Simulation summary

At the Boltzmann equation in r²SCAN level, AgSbSe (Pnma) (temperature: 300) shows a mean κ_lat at T = 300 K obtained by solving the phonon Boltzmann equation with r2SCAN force constants of 0.82 W m-1 K-1, a lowest directional κL at 300 K (r2SCAN, phonon BTE) of 0.61 W m-1 K-1, a ratio of maximum to minimum directional lattice thermal conductivity at 300 K from the Boltzmann transport equation with the r2SCAN functional of 1.83, a mean relative phonon linewidth at 300 K (BTE, r2SCAN) of 5.81 % and a Wigner coherence term as a fraction of the total lattice thermal conductivity at 300 K (r2SCAN, Boltzmann transport) of 11.07 %.

At the Boltzmann equation in r²SCAN level, Rh₂Ge (Pnma) (temperature: 300) (remark: without scattering by electrons; metallic, and in good metals electrons carry most of the heat; the lattice part leaves out scattering by electrons, so may be too high) shows a mean κ_lat at T = 300 K obtained by solving the phonon Boltzmann equation with r2SCAN force constants of 3.85 W m-1 K-1, a lowest directional κL at 300 K (r2SCAN, phonon BTE) of 3.59 W m-1 K-1 and a ratio of maximum to minimum directional lattice thermal conductivity at 300 K from the Boltzmann transport equation with the r2SCAN functional of 1.21.

At the Boltzmann equation in r²SCAN level, CuPt2S4 (P2/m) (temperature: 300) shows a mean κ_lat at T = 300 K obtained by solving the phonon Boltzmann equation with r2SCAN force constants of 10.20 W m-1 K-1, a lowest directional κL at 300 K (r2SCAN, phonon BTE) of 8.04 W m-1 K-1, a ratio of maximum to minimum directional lattice thermal conductivity at 300 K from the Boltzmann transport equation with the r2SCAN functional of 1.46, a mean relative phonon linewidth at 300 K (BTE, r2SCAN) of 1.10 % and a Wigner coherence term as a fraction of the total lattice thermal conductivity at 300 K (r2SCAN, Boltzmann transport) of 2.00 %.

According to Boltzmann equation in r²SCAN, Cu2CdGeTe3S (Cm) (temperature: 300) has a mean κ_lat at T = 300 K obtained by solving the phonon Boltzmann equation with r2SCAN force constants of 3.83 W m-1 K-1, a lowest directional κL at 300 K (r2SCAN, phonon BTE) of 3.36 W m-1 K-1, a ratio of maximum to minimum directional lattice thermal conductivity at 300 K from the Boltzmann transport equation with the r2SCAN functional of 1.26, a mean relative phonon linewidth at 300 K (BTE, r2SCAN) of 2.06 % and a Wigner coherence term as a fraction of the total lattice thermal conductivity at 300 K (r2SCAN, Boltzmann transport) of 1.75 %.